DFT results

Q: What does DFT (r2SCAN) give for orthorhombic Mn5Fe5Si6 [Amm2, No. 38] (remark: 27% if the elements aren't told apart)?
A: The largest {hkl} Wulff area fraction is 18 %.

Task: estimate the r²SCAN+rVV10 result for orthorhombic PrC12Br2 [Immm, No. 71] (remark: with most of the surface rearranged).
Answer: largest {hkl} Wulff area fraction 87 %, degree of flatness of the equilibrium particle shape 18.53, degree of elongation of the equilibrium particle shape 1.26 and degree of sphericity of the equilibrium crystal habit 0.29

Task: estimate the DFT (r2SCAN) result for Co2FeTl [Cmcm] (remark: 58% if the elements aren't told apart).
Answer: largest {hkl} Wulff area fraction 41 %

Task: estimate the r²SCAN+rVV10 result for orthorhombic CsRbHf4Zr4N10 [Pmc21, No. 26] (remark: with most of the surface rearranged).
Answer: largest {hkl} Wulff area fraction 76 % and area-weighted mean surface energy from the Wulff construction 0.74 J m⁻²

Q: What does r²SCAN+rVV10 give for trigonal RbNa2Al4Hf6N13 [P-3m1, No. 164]?
A: The largest {hkl} Wulff area fraction is 64 %, the degree of elongation of the equilibrium particle shape is 1 and the formation energy E_f of 5 nm NPs is -1.473 eV per atom.

Task: estimate the r²SCAN+rVV10 result for triclinic Cu2InAlSeS3 [P1, No. 1].
Answer: largest {hkl} Wulff area fraction 16 % and degree of sphericity of the equilibrium crystal habit 0.92

Task: estimate the r²SCAN+rVV10 result for rhombohedral CsNi3In4 [R-3m, No. 166].
Answer: largest {hkl} Wulff area fraction 81 % and degree of elongation of the equilibrium particle shape 1

Task: estimate the DFT (r2SCAN) result for monoclinic Sc6InSe2S7 [C2/m, No. 12].
Answer: largest {hkl} Wulff area fraction 77 %, degree of flatness of the equilibrium particle shape 7.19, degree of elongation of the equilibrium particle shape 1.01 and formation energy E_f of 5 nm NPs -1.876 eV per atom

Q: What does DFT (r2SCAN) give for rhombohedral Mg2Pt2SnO6(OH)4 [R-3, No. 148] (remark: with most of the surface rearranged)?
A: The largest {hkl} Wulff area fraction is 80 %, the degree of flatness of the equilibrium particle shape is 1 and the degree of elongation of the equilibrium particle shape is 2.89.

Q: What does DFT (r2SCAN) give for tetragonal CsTa35Nb20Bi10 [P4/m, No. 83]?
A: The largest {hkl} Wulff area fraction is 90 %, the degree of flatness of the equilibrium particle shape is 15.83 and the degree of elongation of the equilibrium particle shape is 1.

Task: estimate the r²SCAN+rVV10 result for orthorhombic Sc4Bi3Te [Cmmm, No. 65] (remark: 100% if the elements aren't told apart).
Answer: largest {hkl} Wulff area fraction 68 %

Q: What does r²SCAN+rVV10 give for triclinic Cs2CuTaSe4 [P1, No. 1]?
A: The largest {hkl} Wulff area fraction is 27 %.

Q: What does r²SCAN+rVV10 give for triclinic Rb11Cu4Nb5Te20 [P1, No. 1]?
A: The largest {hkl} Wulff area fraction is 39 % and the degree of flatness of the equilibrium particle shape is 1.09.

Task: estimate the DFT (r2SCAN) result for monoclinic MgSc5N6 [C2/m, No. 12] (remark: 100% if the elements aren't told apart).
Answer: largest {hkl} Wulff area fraction 67 %

Q: What does r²SCAN+U+rVV10 give for BaNi3Co2O10 [C2/m] (face: (1 3 -1))?
A: The largest {hkl} Wulff area fraction is 46 %, the degree of flatness of the equilibrium particle shape is 2.14 and the proportion of the surface exposed as {13−1} planes in the Wulff construction is 0.00 %.

Q: What does DFT (r2SCAN) give for monoclinic KMo2O4 [C2/c, No. 15] (face: (1 1 -2))?
A: The largest {hkl} Wulff area fraction is 53 % and the degree of sphericity of the equilibrium crystal habit is 0.76.

Q: What does DFT (r2SCAN) give for rhombohedral KZr5O2N4 [R-3m, No. 166]?
A: The largest {hkl} Wulff area fraction is 73 %, the degree of elongation of the equilibrium particle shape is 1 and the degree of sphericity of the equilibrium crystal habit is 0.60.

Q: What does DFT (r2SCAN) give for orthorhombic BaSrCa5Bi2SiO6 [Fmm2, No. 42] (remark: with most of the surface rearranged)?
A: The largest {hkl} Wulff area fraction is 48 %.

Q: What does r²SCAN+rVV10 give for rhombohedral Cs2Li7Sb3 [R3m, No. 160]?
A: The largest {hkl} Wulff area fraction is 78 % and the degree of elongation of the equilibrium particle shape is 1.

Task: estimate the r²SCAN+rVV10 result for KCa4Hg2TlC16 [C2/m].
Answer: largest {hkl} Wulff area fraction 66 %, degree of elongation of the equilibrium particle shape 1.04 and degree of sphericity of the equilibrium crystal habit 0.66

Task: estimate the r²SCAN+rVV10 result for rhombohedral In3Se4 [R-3m, No. 166].
Answer: largest {hkl} Wulff area fraction 61 % and degree of elongation of the equilibrium particle shape 1

Task: estimate the DFT (r2SCAN) result for monoclinic La3O3(O2)2 [C2/m, No. 12].
Answer: largest {hkl} Wulff area fraction 89 % and degree of elongation of the equilibrium particle shape 1.39

Q: What does r²SCAN+rVV10 give for tetragonal PbGd4Se3 [I4/mmm, No. 139] (remark: 100% if the elements aren't told apart)?
A: The largest {hkl} Wulff area fraction is 68 %.

Q: What does DFT (r2SCAN) give for Y2Co9Si [Immm] (remark: 42% if the elements aren't told apart)?
A: The largest {hkl} Wulff area fraction is 25 %.